Computed values

a-HfO₂ with a surface OH coverage of 6.7 per nm², reaction O-H* + AlMe2(OiPr) → O-AlMe(OiPr)* + CH4 (AlMe2(OiPr) = isopropoxodimethylaluminium), 1.19 nm² cell | ωB97M-V//r²SCAN+rVV10 (remark: r2SCAN+rVV10 missed its lab check on barriers; includes a rearrangement of the surface; one patch of a glass that a learned potential made) | Ea from the adsorbed state 1.23 eV